{"formula": "dangling-bond center P2O≡In• near the interface between HfO2 and an In-terminated InP(001) substrate", "case": "1.0 Å into the InP from interface 2, the lower cation-terminated (001) face of InP against HfO2, Fermi level at the VBM of InP, against H2 molecules", "xc": "r2SCAN", "remark": "one site in one model; the carrier is trapped on other atoms nearby; not checked against measurements", "defect formation energy from the H-passivated site, charge state -1 [eV]": 1.67}
{"formula": "α-cristobalite SiO2(101) with 4.9 single silanols per nm²", "case": "reaction O-Mg(C5H5)* + N2H4 → O-Mg(NHNH2)* + CpH (co-reactant's ligand exchange; following O-H* + MgCp2 → O-Mg(C5H5)* + CpH; the grafted Mg is bonded to one O and one OH of the surface), 1.63 nm² cell", "xc": "transition-state theory on HSE06-D3(BJ)//r2SCAN+rVV10 with a ωB97M-V cluster correction", "remark": "r2SCAN+rVV10 missed its lab check on barriers; a lower path may exist", "log10 of the gas-surface reaction rate per available site (s⁻¹) at a reactant partial pressure of 1 Torr and 200 °C": -1.3, "log10 of the gas-surface reaction rate per available site (s⁻¹) at a reactant partial pressure of 1 Torr and 300 °C": -0.8, "log10 of the gas-surface reaction rate per available site (s⁻¹) at a reactant partial pressure of 1 Torr and 400 °C": -0.5, "log_10 k(100 °C) for barrier crossing by the adsorbed reactant (k in s⁻¹)": -4.4, "log_10 k(200 °C) for barrier crossing by the adsorbed reactant (k in s⁻¹)": -0.9, "log_10 k(300 °C) for barrier crossing by the adsorbed reactant (k in s⁻¹)": 1.4}